First-principles data

Formula, Symmetry, Functional, Result
tetragonal Sr2IrPtN, #123, r2SCAN, mean Bader charge on strontium atoms 1.43 e; mean Bader charge on iridium atoms -0.16 e; mean Bader charge on platinum atoms -1.39 e; mean Bader charge on nitrogen atoms -1.31 e
Cs2MnRhS4, C2/c, r²SCAN+rVV10, mean Bader charge on cesium atoms 0.82 e; mean Bader charge on manganese atoms 1.10 e; mean Bader charge on rhodium atoms 0.37 e; mean Bader charge on sulfur atoms -0.78 e
monoclinic Hf3Zr3Pt4, #6, r2SCAN, mean Bader charge on hafnium atoms 1.35 e; mean Bader charge on zirconium atoms 1.55 e; mean Bader charge on platinum atoms -2.17 e
triclinic C14H10FN3O, #2, r²SCAN+rVV10, mean Bader charge on carbon atoms 0.23 e; mean Bader charge on hydrogen atoms 0.16 e; mean Bader charge on oxygen atoms -1.24 e; mean Bader charge on nitrogen atoms -0.94 e; mean Bader charge on fluorine atoms -0.70 e
monoclinic LiMn5I12, #12, r²SCAN+U+rVV10, mean Bader charge on lithium atoms 0.90 e; mean Bader charge on manganese atoms 1.21 e; mean Bader charge on iodine atoms -0.58 e
CuInHfTe3, Pnma, r²SCAN+rVV10, mean Bader charge on copper atoms 0.15 e; mean Bader charge on indium atoms 0.60 e; mean Bader charge on hafnium atoms 1.79 e; mean Bader charge on tellurium atoms -0.85 e
hexagonal ThPtAl, #189, r2SCAN, mean Bader charge on thorium atoms 1.73 e; mean Bader charge on platinum atoms -2.77 e; mean Bader charge on aluminum atoms 1.05 e
Ti5TaIn4, P4/mmm, r2SCAN, mean Bader charge on titanium atoms 0.88 e; mean Bader charge on tantalum atoms -0.95 e; mean Bader charge on indium atoms -0.87 e